Be3La2AsP3 (#187) by AM05 (remark: doubtful: it includes the strain energy of another functional's geometry) -> energy of mixing from Be3La2P4 and Be3La2As4 in the P-6m2 structure -1.053 meV/atom
Be3La2As2P2 (#38) by PET-MAD-S 1.6 (machine-learned potential) (remark: doubtful: the cell and its end members may not have kept one structure) -> energy of mixing from Be3La2P4 and Be3La2As4 in the P-6m2 structure -3.989 meV/atom